{"compound": "orthorhombic CaBr2(010) on trigonal MgAl2C2(10-11)", "method": "r²SCAN+rVV10", "work of separation [J/m²]": 0.258, "shortest distance across [Å]": 2.59, "interface dipole [eV]": 0.765}
{"compound": "Ta2C(0001)/Ag(001) interface", "method": "r²SCAN+rVV10", "work of separation [J/m²]": 3.23, "work of adhesion (at most twice the metal's surface energy) [J/m²]": 2.59, "contact angle [degrees]": 0, "spacing [Å]": 2.32}